Simulation summary

According to WC, GeN₄Si₂ (Fd-3m, No. 227) (at a pressure of 7.5 GPa) has a calculated smallest direct gap of 3.482 eV.
At the r2SCAN meta-GGA level, La₂O₆SrZr (R3, No. 146) shows a calculated smallest direct gap of 4.916 eV.
At the rMS-RPBEl level, Li₂O₄Rb₂Th (C2/m, No. 12) shows a volume of 17 Å³/atom.
According to GGA-PBEsol, VTiCN (P4/nmm) has an energy of formation of -1.2 eV/atom.
At the r2SCAN meta-GGA level, Ga₅In₃N₈ (P3m1, No. 156) shows a calculated band gap of 0.7 eV.
At the r2SCAN meta-GGA level, La₃Mg₂Zn (Cmmm, No. 65) (remark: doubtful: the average over energy may be far from the value at the Fermi level itself, and can even change the other way) shows a density of states within about 0.2 eV of the Fermi level of 1.047 states/eV per atom.
According to rVV10, MoCo (Pmma) has a density of states within about 0.4 eV of the Fermi level of 1.069 states/eV per atom.
At the MACE-MPA-0 (machine-learned potential) level, Sr2AgIn3 (Cm) (remark: without LO-TO splitting) shows a top optical phonon of 130 cm-1.
According to DFT-LDA, BeCdSe₄Zn₂ (P-42m, No. 111) has a mean electron mass of 0.11 m_e.
At the TASK level, AsNa₃Se₄ (I-43m, No. 217) shows a mean electron mass of 0.56 m_e.
According to HSE06+D3(BJ), SeTeW (Pm, No. 6) has a volume of 21 Å³/atom.
According to GGA-PBEsol, HfGaSi (Imma) has an energy of formation of -0.3 eV/atom.
At the GGA-PBEsol level, Ag₃Al₂GaS₆ (P31m, No. 157) shows a volume of 18 Å³/atom.
At the r2SCAN+SOC level, AlO₄W (Cmmm, No. 65) shows a density of states within about 0.2 eV of the Fermi level of 0.166 states/eV per atom.
At the DD-RSH-CAM level, Ba2Sr2AsSbI2 (P2/m) shows a calculated band gap of 2.0 eV.
According to PET-OMAD-S (machine-learned potential), 2H-CuO₂Y has a bulk modulus of 124 GPa.
At the r2SCAN meta-GGA level, C₆Hf₃NbTa₂ (P-3m1, No. 164) (constrained to the Ti₃Ta₂NbC₆ lattice) shows a calculated band gap of 0.0 eV.
At the HSE06 hybrid DFT level, InS₂Sc (R3m, No. 160) (-1.2% (0001) biaxial strain) shows a calculated smallest direct gap of 2.138 eV, an energy relative to the unstrained cell of 2.470 meV/atom and a mean in-plane stress, positive in tension of -1.346 GPa.
At the r2SCAN meta-GGA level, Bi₂KMg₄Sb (P4/mmm, No. 123) (uniaxial strain ε = +2.4% along [001]) shows a lowest optical phonon at the zone centre (negative if imaginary) of 41.97 cm⁻¹.
At the PET-MAD-S 1.6 (machine-learned potential) level, AlBGa₂P₄ (P3m1, No. 156) (+1.5% (10-10) biaxial strain) (remark: without LO-TO splitting) shows a top optical phonon of 674 cm-1.
At the HSE06 hybrid DFT level, Ag₂Cu₆IrPt (Pm, No. 6) shows an energy of formation of 0.0 eV/atom.
At the vdW-DF2 level, Li₃P₂SbSr₃ (P-62m, No. 189) shows a mean electron mass of 0.30 m_e.
At the SevenNet-l3i5 (machine-learned potential) level, CuIr₂Ta (P4/mmm, No. 123) shows an elastic constant C44 of 89.84 GPa, a Poisson's ratio (Hill average) of 0.373, a longitudinal speed of sound in a polycrystal of 4.652 km/s, a transverse speed of sound in a polycrystal of 2.092 km/s and an elastic Debye temperature of 286.4 K.
At the HSE06 hybrid DFT level, Al₃CoNb₃Si₂ (P-62m, No. 189) shows a volume of 14 Å³/atom.